Formula & Space group & System & Theory & Remark & Result \\
\hline
hexagonal Be (11$\bar{2}$0) surface & P6$_3$/mmc, No. 194 & 15.8 Å slab model cleaved along a stepped path, 3.57 Å by 7.84 Å cell, Be atom 2.14 Å deeper than the atom nearest the vacuum & r2SCAN & - & nearest-neighbor Be-Be distance 2.176 angstrom \\
O$_2$ adsorbate on Ru(0001) precovered with acetylacetonate (acac) at an areal density of 1.9 nm⁻² & - & 1.59 nm² cell, acac: acetylacetonate & rev-vdW-DF2 & this method missed its lab check on clean surfaces; an adsorbed state may be short-lived & adsorption energy (negative values indicate binding) -2.49 eV \\
wurtzite AlN doped with 41.7% Sc on the cation sites & - & (0001) film, in-plane biaxial strain -1%, a single quasi-random Al$_{28}$Sc$_{20}$N$_{48}$ configuration & r2SCAN+rVV10 & this method missed its lab check; functionals disagree widely & thickness-mode electromechanical coupling coefficient kt² 20.5 % \\
monoclinic HfO2(010) between TiN(001) electrodes with 3.7 more O per nm² & - & O atom (bonded to 3 Hf at 2.08 to 2.27 Å; 2.3 Å from the defect's centre; 4.7 Å into the monoclinic HfO2(010) from the electrode's outer plane) at an O vacancy (4.3 Å into the monoclinic HfO2(010) from the electrode's outer plane) in a stack & LAK ΔSCF on r2SCAN geometries & atoms' shifts narrowly missed their lab check; one small model of the interface; includes a wider rearrangement of the stack; the shift's zero is unsure by a few tenths of an eV & oxygen 1s core-electron binding energy relative to its average between 3 and 5.5 Å from the metal in defect-free monoclinic HfO$_2$(010) 0.01 eV \\
gaseous ZnH(OiPr) & - & name: hydrido(isopropoxo)zinc & ωB97M-V//ωB97X-D3(BJ) & the ion is at best metastable & Zn 4s weight in the excess-electron MO of the relaxed anion 37 %; H 1s weight in the excess-electron MO of the relaxed anion 19 %; O 2p weight in the excess-electron MO of the relaxed anion 5 %; excess-electron orbital weight outside the occupied free-atom shells (relaxed anion) 36 %; rms radius of the anion orbital holding the extra electron after geometry relaxation 2.3 angstrom \\
polar Pca2₁ phase of ZrO$_2$ with 6.25 cat.% Y and compensating vacancies on 1.56% of O sites & - & (111) film, in-plane biaxial strain -2%, a single quasi-random Zr$_{30}$Y$_2$O$_{63}$ configuration & r2SCAN+rVV10 & - & mean Born charge of yttrium 4.00 e; mean Born charge of zirconium 5.34 e; mean Born charge of oxygen -2.67 e \\
a Se vacancy with added F near the interface of amorphous HfO2 on monolayer WSe2 & - & 1.6 Å into the monolayer WSe2 from interface 1 & HSE06+D3(BJ) & one site in one model; its depth differs with its charge & net spin magnetic moment in charge state -2 1 Bohr magnetons; nearest-neighbour distance of the F atom (F–Hf), q = -2 1.926 angstrom; Q(F) from IAO analysis, charge state -2 -0.52 e; largest atomic Hirshfeld spin population, on W, charge state -2 0.60 Bohr magnetons \\
HCN adsorbed on Al-terminated RuAl(100) & - & - & r2SCAN+rVV10//rev-vdW-DF2 & the same calculation in rev-vdW-DF2 missed its lab check & adsorption energy (negative values indicate binding) -1.64 eV; formation energy relative to CH$_4$(g), NH$_3$(g) and H$_2$(g) 1.94 eV \\
amorphous Si$_3$N$_4$, surface groups: 4.3 NH$_2$/nm² + 4.3 NH/nm² & - & reaction C3H4F3S* → C3H3F3 + S* + H* at a full inhibitor layer of CF3C2H4SH (bound by CF3C2H4SH + NH2* → C3H4SF3* + NH3; 3.4 per nm²), simulation cell cross-section 1.16 nm² & ωB97M-V//r2SCAN+rVV10 & r2SCAN+rVV10 missed its lab check on layers' densities and losses; its edge-sharing tetrahedra may be unusually reactive; one patch of a glass that a learned potential made; the slab has a lower form & ΔE‡ 2.35 eV; ΔE$_{rxn}$ to the adsorbed products 1.12 eV; reaction energy ΔE, products fully separated 1.63 eV; energy of desorption of the volatile product 0.51 eV \\
α-Al2O3 & R-3c & interstitial H, net spin 1 μB at charge 0 and 0 μB at charge -1 & DD-r2SCAN & one charge is never the lowest (negative U); such values missed their lab check & spectral width of the emission at T = 0 K (e⁻ capture, initial q = 0) 0.89 eV; PL FWHM (0 K, hole capture, initial charge -1) 0.93 eV \\
amorphous In-Ga-Zn oxide (In:Ga:Zn = 3:1:2) & - & O atom (bonded to 1 In, 1 Ga and 2 Zn; 3.42 Å from the defect) at an O vacancy (charge +2; the missing O was bonded to 1 In, 1 Ga and 2 Zn; nearest metals Zn at 2.3 Å, In at 2.7 Å, Zn at 2.7 Å, Ga at 2.9 Å and Ga at 3.3 Å) & HSE06 on r2SCAN geometries & such values missed their lab check; a learned potential made the glass & NQCC C_Q for ¹⁷O -2.65 MHz \\
O-deficient, Gd-doped monoclinic HfO$_2$ (P21/c), 6.25% of cation sites holding Gd and 1.56% of O sites empty for charge neutrality & - & epitaxial constraint: polar phase (111), biaxial strain +2%, orientation of lowest energy for this phase, 1 SQS, Hf$_{30}$Gd$_2$O$_{63}$ & HSE06 on r2SCAN+rVV10 geometries & not checked against measurements; 4f levels left out & calculated E$_{gap}$ (counting any defect levels) 5.35 eV \\